Crystal	Space group	Case	Theory	Remark	Energy of formation [eV/atom]	observed
Ta3MoN2	P-3m1, No. 164	P-3m1 ordered phase, 25% dissimilar pairs	PET-OMAD-S (machine-learned potential)	-	-0.80	-
Tl2Al3P3S3	Pmm2, No. 25	-	PET-OMat-S (machine-learned potential)	-	-0.41	-
La2Ag3Al	Fmmm, No. 69	-	r2SCAN meta-GGA	-	-0.33	-
ordered In0.6Ga0.4P	R-3m, No. 166	-	r2SCAN meta-GGA	-	-0.05	-
Cs2HAuI6	I4/mmm, No. 139	-	PET-OMat-S (machine-learned potential)	-	-0.81	-
FeIr2Al3	P4/mmm, No. 123	-	r2SCAN meta-GGA	-	-0.80	-
P13C2	R-3m	-	HSE06 hybrid DFT	-	0.88	-
Nb3Cr	Immm, No. 71	-	HSE06 hybrid DFT	-	0.30	-
Ca3PdGa3Sn2	P-62m	-	DFT (PBEsol)	-	-0.62	-
Zr2O	P-3m1, No. 164	-	mBEEF	-	-1.88	-
AlAgMo2O8	P-3m1, No. 164	-	r2SCAN meta-GGA	-	-2.11	-
FePtNi2	P4/mmm, No. 123	-	DFT-LDA	doubtful: it includes the strain energy of another functional's geometry	-0.11	-
Tl3SbBr6	Fm-3m	-	DFT-LDA	doubtful: it includes the strain energy of another functional's geometry	-0.78	-
YTi2Ge4	Immm, No. 71	-	r2SCAN meta-GGA	-	-0.54	-
Pb3S2Te	P-3m1, No. 164	P-3m1 ordered phase, 17% dissimilar pairs	r2SCAN meta-GGA	-	-0.60	-
Ba7In3O2	Cmmm, No. 65	-	SevenNet-l3i5 (machine-learned potential)	-	-1.11	-
Ti2InN	R3m, No. 160	-	optPBE-vdW	-	-1.10	-
U2Ni3Al	P63/mmc, No. 194	-	optB86b-vdW	doubtful: it includes the strain energy of another functional's geometry	-0.32	-
Co2In2SnSb	R3m	-	DFT (PBEsol)	-	-0.04	-
Fe4CoPb2	R-3m, No. 166	-	BEEF-vdW	doubtful: it includes the strain energy of another functional's geometry	0.41	-
CuGe4Se3Te2	I4mm, No. 107	-	DFT-LDA	-	-0.07	-
Sr4SbNBr2	P21/m, No. 11	-	DFT (PBEsol)	-	-1.40	-
Li2MgBeN2	R3m, No. 160	-	PET-OMat-S (machine-learned potential)	-	-0.67	-
Ga4SeTe5	Imm2	-	SevenNet-l3i5 (machine-learned potential)	-	-0.18	-
WSnSeS3	-	sheet	HSE06 hybrid DFT	doubtful: it includes the strain energy of another functional's geometry	-0.24	-
HgCl2	P-3m1, No. 164	-	PET-MAD-S 1.6 (machine-learned potential)	doubtful: it includes the strain energy of another functional's geometry	-0.75	HgCl2 (HgCl2 type, Pnma): formation enthalpy -55 kcal/mol (298 K)
Pt7Sn	Fm-3m, No. 225	-	OFR2	-	-0.18	-
Ag2CuSiO4	I-4	-	DFT-LDA	doubtful: it includes the strain energy of another functional's geometry	-1.30	-
Ca2PbCl6	P-31c, No. 163	-	r2SCAN+D3(BJ)	-	-2.29	-
CsAuBr2	P4/nmm, No. 129	-	PBEsol+D3(BJ)	-	-1.15	-
NiPdSi	P4/nmm	-	r2SCAN meta-GGA	-	-0.65	-
TaMo2Se2Te4	P3m1, No. 156	-	vdW-DF-cx	-	-0.42	-